{"formula": "monoclinic Zr5TiO2", "sg": "C2", "xc": "DFT-r2SCAN", "volume [Å³ per atom]": 17.3}
{"formula": "rhombohedral Zr2Co17", "sg": "R-3m", "xc": "DFT-PBE", "energy of formation [eV per atom]": -0.10}
{"formula": "rhombohedral Li6LaSb3", "sg": "R-3m", "xc": "r²SCAN+rVV10", "volume [Å³ per atom]": 20.7}
{"formula": "monoclinic InAl2Cl5F2", "sg": "C2/m", "xc": "r²SCAN+rVV10", "net moment [μB per atom]": 0.00}
{"formula": "hexagonal TiCrGe", "sg": "P-62m", "xc": "DFT-PBE", "bulk modulus [GPa]": 138}
{"formula": "orthorhombic ScMnAl", "sg": "Imma", "xc": "DFT-r2SCAN", "density [g/cm³]": 3.99, "energy above competing phases [meV/atom]": 0, "cohesive energy [eV/atom]": 4.01, "states at Fermi level [per eV per atom]": 0.76}
{"formula": "cubic Mn7O8", "sg": "Fm-3m", "xc": "r²SCAN+U", "gain of a non-collinear order over the lowest collinear one [meV per magnetic atom]": 0.0, "gain of a non-collinear order with the crystal held [meV per magnetic atom]": 0.0, "gain of a non-coplanar order over the lowest flat or collinear one [meV per magnetic atom]": 0.0, "gain of the lowest order found, collinear or not, over the try's own [meV per magnetic atom]": 0.5, "net moment per magnetic atom with spins free to turn [μB]": 0.00, "magnetisation with spins free to turn [T]": 0.00}
{"formula": "hexagonal magnesium dihydride (MgH2)", "sg": "P63/mmc", "xc": "DFT-HSE06", "calculated least direct gap [eV]": 4.46}
{"formula": "tetragonal CaNi4P3", "sg": "P4/mmm", "xc": "DFT-r2SCAN", "shear modulus [GPa]": 74, "Young's modulus [GPa]": 190}
{"formula": "La9Mn2I8", "sg": "P-3m1", "xc": "DFT-PBE", "net moment [μB per atom]": 0.00}
{"formula": "hexagonal CsLiOs2O6", "sg": "P63/mmc", "xc": "r²SCAN with spin-orbit coupling, self-consistent", "self-consistent anisotropy constant K in r2SCAN [MJ/m³]": -13.13, "self-consistent anisotropy energy per magnetic atom in r2SCAN [meV]": -5.658}
{"formula": "orthorhombic BaCaSn", "sg": "Pnma", "xc": "r²SCAN with spin-orbit coupling", "band gap with spin-orbit coupling in r2SCAN [eV]": 0.47}
{"formula": "orthorhombic LiAuS", "sg": "Fddd", "xc": "r²SCAN+rVV10", "Bader charge of S [e]": -0.93}
{"formula": "CsCl-type CsF", "sg": "Pm-3m", "xc": "DFT-HSE06", "calculated least direct gap [eV]": 8.01}
{"formula": "tetragonal Fe2Co4GaSi", "sg": "I41/amd", "xc": "DFT-r2SCAN", "volume [Å³ per atom]": 11.2}
{"formula": "orthorhombic TlAlSCl2", "sg": "Pnma", "xc": "DFT-r2SCAN", "net moment [μB per atom]": 0.00}
{"formula": "orthorhombic La2Au2ZnSn", "sg": "Pmc21", "xc": "DFT-r2SCAN", "shear modulus [GPa]": 34, "Young's modulus [GPa]": 88}
{"formula": "tetragonal AcCuCl4", "sg": "I41/a", "xc": "an optimally tuned hybrid with spin-orbit coupling", "calculated band gap [eV]": 5.84}
{"formula": "rhombohedral NaTaN2", "sg": "R-3m", "xc": "DFT-HSE06", "calculated band gap [eV]": 2.24}
{"formula": "tetragonal Fe2GaAl", "sg": "I4/mmm", "xc": "DFT-r2SCAN", "net moment [μB per atom]": 0.00}
{"formula": "monoclinic Ni19O21", "sg": "C2/m", "xc": "r²SCAN+U", "remark": "the magnetic order is undecided", "net moment [μB per atom]": 0.07}
{"formula": "BaFe2SbO6", "sg": "P21/m", "xc": "DFT-r2SCAN", "density [g/cm³]": 5.10, "energy above competing phases [meV/atom]": 92, "cohesive energy [eV/atom]": 5.00}
{"formula": "Ba2(C2O4)F2", "sg": "C2/m", "xc": "r²SCAN+rVV10", "density [g/cm³]": 4.11, "energy above competing phases [meV/atom]": 58, "cohesive energy [eV/atom]": 5.97}
{"formula": "rhombohedral LaYB2N4", "sg": "R32", "xc": "r²SCAN+rVV10", "net moment [μB per atom]": 0.00}